First-principles data

According to LDA, Mg2PbF6 (P-31m, trigonal) has a hole mass (harmonic mean over directions) of 1.181 m_e, a shear modulus (Hill average) of 32.57 GPa, a Young's modulus (Hill average) of 86.61 GPa, an elastic constant C11 of 136.6 GPa and an elastic constant C12 of 70.62 GPa.
At the GGA-PBEsol level, LaGaN2 (P3_121, trigonal) (uniaxial [0001] strain of -3.6%) (remark: doubtful) shows a hole mass (harmonic mean over directions) of 1.519 m_e.
According to LDA, SnSeO (P3_1, trigonal) (biaxial ε_∥ = +0.5%, (0001) plane) has a hole mass (harmonic mean over directions) of 1.260 m_e.
According to rVV10, C4H6N4O3Se2 (P-1, triclinic) (at 3 GPa) has a hole mass (harmonic mean over directions) of 3.508 m_e.
According to GGA-PBEsol, Y2NiZnO6 (R-3) (on the lattice of Y2PdZnO6) has a hole mass (harmonic mean over directions) of 2.532 m_e.
According to mBEEF, CsRbLiSb (P2_1/m, monoclinic) (remark: doubtful) has a hole mass (harmonic mean over directions) of 2.735 m_e.
According to GGA-PBEsol, ZnInGaSe3Te (P1, triclinic) (uniaxial [100] strain of -2.4%) has a hole mass (harmonic mean over directions) of 0.217 m_e, an energy relative to the unstrained cell of 1.579 meV/atom and a uniaxial stress, positive in tension of -0.743 GPa.
According to r2SCAN+D3(BJ), ZrPt2Se6 (P-31m, trigonal) (remark: doubtful) has a hole mass (harmonic mean over directions) of 0.635 m_e.